Computed values

| Compound | System | Method | Maximum force opposing ejection of the F atom [eV/Å] | Displacement of F along the outward surface normal at the maximum restoring force [Å] | θ_exit (from the surface normal, as the F comes clear) [deg] | Lateral kinetic energy of the F atom as it clears the surface [eV] | E_kin of the slab at the instant the ejected F clears the surface [eV] | Largest displacement of any substrate atom when the fluorine atom breaks free of the surface [Å] |
|---|---|---|---|---|---|---|---|---|
| MgO(100) with 2 F substituted for each O at 0.7 per nm², from the bare surface | recoil ejection of F from the surface, 15.3 eV primary knock-on atom F, 1.86 Å deeper than the outermost atom, 5 F–Mg bonds to the slab, directed along the normal toward vacuum, 1.41 nm² cell, 0 K, one simulation | r2SCAN molecular dynamics | 6.43 | 1.07 | 43 | 2.39 | 1.53 | 1.50 |